Simulation summary

- amorphous-phase Ga2O3, Ga atom (with a share of the trapped electrons; neighbours O at 1.92, 1.98, 2.00 and 2.05 Å; nearest metal Ga at 2.63 Å; 1.58 Å from the defect) at an O vacancy (charge 0; the missing O was bonded to 3 Ga; nearest metals Ga at 1.5 Å, Ga at 1.6 Å, Ga at 2.5 Å, Ga at 3.3 Å and Ga at 3.3 Å): HSE06 ΔSCF on r²SCAN geometries (remark: not checked against measurements; a learned potential made the glass) core-level Ga 2p binding-energy shift (relative to its element's mean in the defect-free film) -0.46 eV